{"compound": "electron-induced fragmentation of gas-phase IrBr into Br⁺, a neutral iridium atom and 2 outgoing electrons", "method": "ωB97M-V//ωB97X-D3(BJ)", "remark": "not checked against measurements; includes a large, rough spin-orbit shift", "thermochemical threshold energy at 0 K [eV]": 14.76}
{"compound": "bare Mo(110)", "system": "pyrrole adsorbed, 1.12 nm² cell, gas at 10 Pa", "method": "transition-state theory on optB88-vdW//r2SCAN+rVV10", "remark": "not checked against measurements", "log10 of the equilibrium fractional coverage by the intact molecule, ignoring reactions (250 °C)": 0.0}
{"compound": "gas-phase ion-pair formation e⁻ + InMe2(CH2SiMe3) → InMe(CH2SiMe3)⁺ + CH3⁻ + e⁻", "method": "B2GP-PLYP-D3(BJ)//ωB97X-D3(BJ)", "remark": "not checked against measurements", "thermochemical threshold energy at 0 K [eV]": 8.25}
{"compound": "aqueous C6H6NO6³⁻", "system": "singlet; ligand, in any protonation state: nitrilotriacetate", "method": "B3LYP-D4/C-PCM with 12 explicit outer waters", "mean number of hydrogen bonds donated to the outer waters": 0.0, "mean number of hydrogen bonds accepted from the outer waters": 12.3}